hybrid DFT (HSE06) run on Hf3Ir2Au3 [P-62m, no. 189], lithium substituting for gold (Li_Au), site fraction 1/9 (remark: doubtful: it includes the strain energy of another functional's geometry) finished: substitution energy E_sub = 0.40 eV